Simulation summary

| crystal | space group | theory | mean atomic volume [Å3/atom] |
|---|---|---|---|
| InGa6Sb7 | I-4m2 | PET-MAD-S 1.6 (machine-learned potential) | 30 |